Simulation summary

orthorhombic IrSi, (0 1 0) facet, 8.1 Å slab by HSE06 hybrid DFT => near-Fermi-level density of states (DOS, window half-width ≈ 0.2 eV) 0.317 states/eV per atom
Pd2NbZr3 in P4/mmm, (1 1 0) facet, 9.5 Å slab by DFT-LDA => near-Fermi-level density of states (DOS, window half-width ≈ 0.2 eV) 1.389 states/eV per atom